Computed values

formula & symmetry & system & method & remark & result \\
\hline
the reaction SiClCH2CHCH2* → CH2CHCH2* + SiCl* on Co/Si-terminated CoSi2(110) & - & - & harmonic transition-state theory on r2SCAN+rVV10//rev-vdW-DF2 & the same calculation in rev-vdW-DF2 missed its lab check on barriers; the surface itself rearranges & log10(k$_{f}$/s⁻¹) at 200 °C 2.1; log10(k$_{f}$/s⁻¹) at 300 °C 4.1; log10(k$_{f}$/s⁻¹) at 400 °C 5.5 \\
gaseous HfCl4(CO) & - & name: carbonyltetrachlorohafnium & binary-encounter-Bethe (BEB) theory on G0W0 levels//ωB97X-D3(BJ) & not checked against measurements & Maxwellian electron-impact ionization rate coefficient at T$_{e}$ = 2 eV 3e-16 m³/s; Maxwellian electron-impact ionization rate coefficient at T$_{e}$ = 3 eV 3.2e-15 m³/s; Maxwellian electron-impact ionization rate coefficient at T$_{e}$ = 5 eV 2.4e-14 m³/s; Maxwellian electron-impact ionization rate coefficient at T$_{e}$ = 10 eV 1.4e-13 m³/s \\
amorphous In-Ga-Zn oxide (In:Ga:Zn = 10:1:1) & - & O atom (bonded to 2 In and 1 Ga; to 3 In and 1 Ga without the defect; 1.68 Å from the defect) at interstitial H (charge -1; as a hydroxyl; nearest metals In at 2.4 Å, In at 2.5 Å, In at 2.7 Å, In at 2.9 Å and Ga at 3.2 Å) & r²SCAN & such values missed their lab check; a learned potential made the glass; it may ionize in a larger cell; metals trap two of the electrons, and in HSE06 such forms are almost never as stable as charge +1; includes a lasting rearrangement of the glass & ¹⁷O C_Q 4.35 MHz; quadrupole asymmetry parameter η 0.45 \\
Sb2Te3 & R-3m & tetradymite structure, in tension along [0001], other stresses relaxed & r2SCAN+rVV10 & - & energy relative to the unstrained structure at 1% tensile strain 0.3 meV/atom; energy relative to the unstrained structure at 2.5% tensile strain 1.5 meV/atom; energy relative to the unstrained structure at 5% tensile strain 5.5 meV/atom; energy relative to the unstrained structure at 7.5% tensile strain 11.0 meV/atom; energy relative to the unstrained structure at 8.8% tensile strain 14.2 meV/atom; energy relative to the unstrained structure at 10% tensile strain 17.4 meV/atom \\